| crystal | space group | system | theory | remark | substitution energy [eV] |
|---|---|---|---|---|---|
| GeSi3O8 | P2/m | Al substituting for Ge, 1 in 4 | rev-vdW-DF2 | doubtful: it includes the strain energy of another functional's geometry | -3.05 |